Simulation summary

Task: estimate the PBEsol at r²SCAN's lattice result for the Va_O–Al_Y pair in cubic Y2O3 (charge 0, C1 symmetry, local vibrational mode: the only one found about its light atoms, mostly of atoms other than the defect's Al) (remark: its lab check passed, but had no case like this; may lie within the host's longitudinal optical band).
Answer: harmonic wavenumber 597 cm-1

Q: What does HSE give for the Va_O–Ga_Zr pair in monoclinic ZrO2 (space group P2_1/c) (ground-state structure at each charge state q) (remark: not checked against measurements)?
A: The change in formation energy at a hydrostatic volume change of -1.5% (charge -1, Fermi level at the valence band top) is -22 meV, the change in formation energy at a hydrostatic volume change of +1.5% (charge -1, Fermi level at the valence band top) is 23 meV, the change in formation energy at -2% biaxial strain in the (001) plane (charge -1, Fermi level at the valence band top) is -102 meV, the change in formation energy at +2% biaxial strain in the (001) plane (charge -1, Fermi level at the valence band top) is 71 meV, the change in formation energy at -1% strain under uniaxial stress along [100] (charge -1, Fermi level at the valence band top) is 16 meV and the change in formation energy at +1% strain under uniaxial stress along [100] (charge -1, Fermi level at the valence band top) is -21 meV.